## Mo in Im-3m, randomly placed Mg atoms on Mo sites, 6.0 per 100 lattice sites
PBEsol results
shortest Mg–Mg distance: 2.70 Å
closest Mg···Mo contact: 2.72 Å
shortest Mo–Mo distance: 2.57 Å